Calculated properties

r2SCAN+rVV10 gives SrMg (100) [Pm-3m] on a Cu2CdGeSe4 (001) [I-42m] substrate a shortest film–substrate distance of 2.78 Å and an interface dipole Δ of -2.19 eV. r2SCAN+rVV10 predicts that P63/mmc Ta4AlC3(0001) on I4/mmm RbAgO(110) has a shortest film–substrate distance of 2.10 Å and an interface dipole Δ of 3.01 eV. r2SCAN+rVV10 predicts that ErSb (100) [Fm-3m] on a CoGe (001) [C2/m] substrate has a shortest film–substrate distance of 2.36 Å and a ΔΦ (ErSb relative to CoGe) of 0.22 eV. r2SCAN+rVV10 predicts that CuAl (001) [C2/m] on an In4Se3 (010) [Pnnm] substrate has a shortest film–substrate distance of 2.44 Å and an interface dipole Δ of 0.08 eV. r2SCAN+rVV10 gives MnBi (10-10) [P63/mmc] on a CrN (100) [Fm-3m] substrate a shortest film–substrate distance of 2.60 Å and an interface dipole Δ of 0.45 eV. r2SCAN+rVV10 gives BaAu2P4 (001) [Fddd] on a BaS3 (100) [P-421m] substrate a shortest film–substrate distance of 2.18 Å. r2SCAN+rVV10 predicts that LuMg (100) [Pm-3m] on a BaTiO3 (100) [P4mm] substrate has a shortest film–substrate distance of 2.13 Å and an interface dipole Δ of -1.03 eV. r2SCAN+rVV10 gives R-3 Mo3Te4(10-11) on Pmc21 ScAlN2(010) [wurtzite (10-10)] a shortest film–substrate distance of 2.08 Å and an interface dipole Δ of 1.89 eV.